| Compound | Space group | Theory | Result |
|---|---|---|---|
| tetragonal titanium hydride (Ti4H3) | P42/mmc | r²SCAN | E_form -0.32 eV/atom |
| orthorhombic yttrium copper sulfide (YCuS2) | Pnma | HSE | calculated energy gap 2.64 eV |